Simulation summary

PBE0-D3(BJ) predicts that gaseous MoHCl4 has a dipole moment of 0.12 D, a HOMO energy of -7.23 eV, a calculated HOMO-LUMO gap of 2.90 eV, a zero-point energy of 34.4 kJ/mol, a standard entropy at 298 K of 389 J/(mol K) and a harmonic wavenumber of the strongest infrared band of 400 cm-1. PBE0-D3(BJ) predicts that gaseous HfCl4(NH3) has a dipole moment of 5.49 D, a HOMO energy of -8.86 eV, a calculated HOMO-LUMO gap of 7.17 eV, a zero-point energy of 114.8 kJ/mol, a standard entropy at 298 K of 427 J/(mol K) and a harmonic wavenumber of the strongest infrared band of 369 cm-1. ωB97M-V without VV10//ωB97X-D3(BJ) predicts that gaseous Mo(allyl)(CO) (name: (allyl)(carbonyl)molybdenum) (remark: a ground state's spin is unsure) has a dipole moment of 4.74 D. PBE0-D3(BJ) predicts that gaseous IrF2 has a dipole moment of 0.00 D, a HOMO energy of -7.79 eV, a calculated HOMO-LUMO gap of 2.87 eV, a zero-point energy of 10.4 kJ/mol, a standard entropy at 298 K of 275 J/(mol K) and a harmonic wavenumber of the strongest infrared band of 700 cm-1. scalar-relativistic r²SCAN gives a free pair of neutral nitrogen and gold atoms (lowest state identified, negative values mean the gold end is negative) a dipole moment (1.1 Å apart) of -0.68 D, a dipole moment (1.2 Å apart) of 0.12 D, a dipole moment (1.3 Å apart) of 0.81 D, a dipole moment (1.4 Å apart) of 1.36 D, a dipole moment (1.5 Å apart) of 1.74 D and a dipole moment (1.6 Å apart) of 1.99 D. ωB97M-V without VV10//ωB97X-D3(BJ) predicts that gaseous CrS2 (name: chromium disulfide) (remark: spin-contaminated) has a dipole moment of 3.53 D. ωB97X-D3(BJ) predicts that gaseous ReF6 has a dipole moment of 0.00 D. scalar-relativistic r²SCAN gives an isolated pair of neutral Be and Rb atoms (lowest electronic state found, positive if the Rb end is positive) a dipole moment (1.4 Å apart) of 5.55 D, a dipole moment (1.5 Å apart) of 5.96 D, a dipole moment (1.6 Å apart) of 6.28 D, a dipole moment (1.8 Å apart) of 6.66 D, a dipole moment (2 Å apart) of 7.20 D and a dipole moment (2.2 Å apart) of 7.31 D. scalar-relativistic r²SCAN predicts that a free pair of neutral strontium and bismuth atoms (lowest state identified, negative values mean the bismuth end is negative) has a dipole moment (0.8 Å apart) of -4.22 D, a dipole moment (0.9 Å apart) of -4.18 D, a dipole moment (1 Å apart) of -4.52 D, a dipole moment (1.1 Å apart) of -4.98 D, a dipole moment (1.2 Å apart) of -5.35 D and a dipole moment (1.3 Å apart) of -5.54 D. scalar-relativistic r²SCAN predicts that a free pair of neutral arsenic and antimony atoms (lowest state identified, negative values mean the antimony end is negative) has a dipole moment (0.7 Å apart) of -1.68 D, a dipole moment (0.8 Å apart) of -1.06 D, a dipole moment (0.9 Å apart) of -0.27 D, a dipole moment (1 Å apart) of 0.21 D, a dipole moment (1.1 Å apart) of 0.41 D and a dipole moment (1.2 Å apart) of 0.48 D. ωB97X-D3(BJ) gives gaseous MoH(C6H6)(SiH3)(CO)2 a dipole moment of 6.40 D. scalar-relativistic r²SCAN predicts that a free pair of neutral technetium and tungsten atoms (lowest state identified, negative values mean the tungsten end is negative) has a dipole moment (0.8 Å apart) of -0.29 D, a dipole moment (0.9 Å apart) of -0.30 D, a dipole moment (1 Å apart) of -0.32 D, a dipole moment (1.1 Å apart) of -0.42 D, a dipole moment (1.2 Å apart) of -0.65 D and a dipole moment (1.3 Å apart) of -0.66 D. ωB97M-V without VV10//ωB97X-D3(BJ) predicts that gaseous Pt(CO)2(NCMe) (name: (acetonitrile)dicarbonylplatinum) has a dipole moment of 8.06 D. scalar-relativistic r²SCAN predicts that a free pair of neutral molybdenum and cesium atoms (lowest state identified, negative values mean the cesium end is negative) has a dipole moment (2.4 Å apart) of 6.32 D, a dipole moment (2.6 Å apart) of 6.54 D, a dipole moment (2.8 Å apart) of 6.66 D and a dipole moment (3 Å apart) of 6.62 D. PBE0-D3(BJ) gives gaseous AlCl2(NSi2H6) (NSi2H6: disilylamido) a dipole moment of 1.00 D, a HOMO energy of -8.14 eV, a calculated HOMO-LUMO gap of 6.86 eV, a zero-point energy of 158.8 kJ/mol, a standard entropy at 298 K of 427 J/(mol K) and a harmonic wavenumber of the strongest infrared band of 922 cm-1. scalar-relativistic r²SCAN gives a free pair of neutral potassium and hafnium atoms (lowest state identified, negative values mean the hafnium end is negative) a dipole moment (1.3 Å apart) of -0.30 D, a dipole moment (1.4 Å apart) of -0.89 D, a dipole moment (1.5 Å apart) of -1.41 D, a dipole moment (1.6 Å apart) of -1.94 D, a dipole moment (1.8 Å apart) of -3.01 D and a dipole moment (2 Å apart) of -4.17 D. ωB97M-V without VV10//ωB97X-D3(BJ) gives gaseous ZnCl(OMe) (name: chloro(methoxo)zinc) a dipole moment of 1.52 D. PBE0-D3(BJ) predicts that gaseous Mo(PF3)5 has a dipole moment of 1.93 D, a HOMO energy of -7.62 eV, a calculated HOMO-LUMO gap of 4.14 eV, a zero-point energy of 141.9 kJ/mol, a standard entropy at 298 K of 725 J/(mol K) and a harmonic wavenumber of the strongest infrared band of 916 cm-1. scalar-relativistic r²SCAN gives a free pair of neutral magnesium and ruthenium atoms (lowest state identified, negative values mean the ruthenium end is negative) a dipole moment (1.8 Å apart) of -0.35 D, a dipole moment (2 Å apart) of -0.68 D, a dipole moment (2.2 Å apart) of -0.91 D and a dipole moment (2.4 Å apart) of -0.24 D. ωB97X-D3(BJ) gives gaseous Pt(CH3O)(MeCp)(CH3)2 a dipole moment of 3.32 D. ωB97M-V without VV10//ωB97X-D3(BJ) predicts that gaseous RuCl2(CO)4 (name: tetracarbonyldichlororuthenium) has a dipole moment of 5.54 D. ωB97M-V without VV10//ωB97X-D3(BJ) predicts that gaseous ZnMe2 (name: dimethylzinc) has a dipole moment of 0.00 D. ωB97X-D3(BJ) gives gaseous RuH(C2H5)CpI(CO) (remark: a species has a lower, rearranged form) a dipole moment of 5.73 D. scalar-relativistic r²SCAN predicts that a free pair of neutral chlorine and platinum atoms (lowest state identified, negative values mean the platinum end is negative) has a dipole moment (1.3 Å apart) of 1.31 D, a dipole moment (1.4 Å apart) of 1.29 D, a dipole moment (1.5 Å apart) of 1.24 D, a dipole moment (1.6 Å apart) of 1.22 D, a dipole moment (1.8 Å apart) of 1.39 D and a dipole moment (2 Å apart) of 1.87 D.